Compound	Case	Method	Remark	Result
amorphous indium-gallium oxide (1:2 In:Ga)	In atom (with a share of the trapped electrons; neighbours O at 2.08, 2.23, 2.41 and 2.45 Å; nearest metal Ga at 2.70 Å; 1.87 Å from the defect) at an O vacancy (charge 0; the missing O was bonded to 1 In and 2 Ga; nearest metals Ga at 1.5 Å, In at 1.9 Å, Ga at 2.4 Å, In at 3.2 Å and Ga at 3.6 Å)	HSE06 on r2SCAN geometries	such values missed their lab check, which had only other elements; a learned potential made the glass	¹¹⁵In C_Q -386 MHz; EFG tensor asymmetry 0.37
amorphous In-Ga-Zn oxide (In:Ga:Zn = 3:2:1)	In atom (bonded to 5 O; 3.83 Å from the defect) at interstitial H (charge -1; as H on metal; nearest metals Ga at 1.5 Å, In at 2.3 Å, Ga at 3.4 Å, Ga at 3.7 Å and Zn at 3.8 Å)	HSE06 on r2SCAN geometries	such values missed their lab check, which had only other elements; a learned potential made the glass; usually not the lowest form at this charge; includes a lasting rearrangement of the glass	¹¹⁵In C_Q -221 MHz
amorphous indium-gallium oxide (3:1 In:Ga)	In atom (bonded to 6 O; 3.85 Å from the defect) at an O vacancy holding one H (charge -1; as H on metal; the missing O was bonded to 3 In and 1 Ga; nearest metals In at 1.9 Å, In at 2.0 Å, Ga at 2.1 Å, In at 2.7 Å and Ga at 3.7 Å)	HSE06 on r2SCAN geometries	such values missed their lab check, which had only other elements; a learned potential made the glass; it may ionize in a larger cell; metals trap two of the electrons, and in HSE06 such forms are almost never as stable as charge +1; the sign means little, as η is near 1	¹¹⁵In C_Q 119 MHz
amorphous indium-gallium oxide (2:1 In:Ga)	In atom (bonded to 7 O; 3.61 Å from the defect) at interstitial H (charge -1; as H on metal; nearest metals Ga at 1.7 Å, In at 2.2 Å, In at 2.8 Å, Ga at 2.9 Å and Ga at 3.1 Å)	LAK on r2SCAN geometries	such values missed their lab check, which had only other elements; a learned potential made the glass; the structure isn't a minimum in HSE06; usually not the lowest form at this charge	¹¹⁵In C_Q -235 MHz